Calculated properties

monoclinic zinc tungsten oxide; vdW-DF2; calculated band gap 2.75 eV
alpha-strontium metasilicate in C2/c; HSE06+D3; calculated band gap 6.54 eV
KZn4(BO3)3 in P2/c, on the r2SCAN structure; DD-RSH-CAM with spin-orbit coupling; calculated band gap 7.31 eV
CuSO4·5H2O in P-1, on the r2SCAN+rVV10 structure; HSE06; calculated band gap 4.57 eV
rhombohedral Bi2Te3 in R-3m; RPBE (remark: it relaxed far from the starting structure); calculated band gap 0.91 eV [measured: band gap = 0.13 eV (298 K)]
orthorhombic ScSI in Pmmn, structure from r2SCAN with the rVV10 vdW correction; QSGW with the vertex; calculated band gap 3.24 eV
PbBrF in P4/nmm; AM05; calculated band gap 2.54 eV
monoclinic Nb$_{2}$Cs$_{3}$AsSe$_{11}$ in Cc, structure from r2SCAN with the rVV10 vdW correction; CAM-B3LYP; calculated band gap 4.59 eV